Calculated properties

optB88-vdW//rev-vdW-DF2 predicts that SiCl$_2$N(C(CH$_3$)(NCH$_3$))(CH$_3$)* → SiClN(C(CH$_3$)(NCH$_3$))(CH$_3$)* + Cl* on the Si-terminated IrSi(011) surface (b < a < c) (remark: the same calculation in rev-vdW-DF2 missed its lab check) has an activation energy (E$_a$) relative to the adsorbed reactant state of 0.08 eV.